Calculated properties

formula; symmetry; case; method; remark; energy of formation [eV]
lithium hydrosulfide (LiHS); Pmc21, No. 26; neutral interstitial Li (Li_i), 24-atom cell, from the pure elements; DFT (PBEsol); -; 0.6
ordered InP0.8As0.2; Cm, No. 8; neutral In monovacancy (V_In) (site 5 of 5), 30-atom cell, from the pure elements; SevenNet-l3i5 (machine-learned potential); -; 2.8
WTaS3Se; P3m1; neutral S-on-W antisite, 24-atom cell, from the pure elements; PBE+D3(BJ); -; 5.3
MgZn5O6; R3; neutral O vacancy (site 1 of 4), 24-atom cell, from the pure elements; DFT (PBE); -; 4.2
hexagonal WSi2; P6222; neutral W vacancy, 27-atom cell, W-rich; optB86b-vdW; doubtful: it includes the strain energy of another functional's geometry; 1.9
HfTi7Si8; Pm; neutral H interstitial, 32-atom cell, from the pure elements; DFT (PBE); -; 0.2
ordered ZnGe0.5Si0.5N2; Pc, No. 7; neutral interstitial Si (Si_i), 32-atom cell, from the pure elements; PBEsol+D3; doubtful: it includes the strain energy of another functional's geometry; 5.7
TiFeO3; R3c; neutral Fe vacancy, 40-atom cell, from the pure elements; DFT (PBE); -; -0.3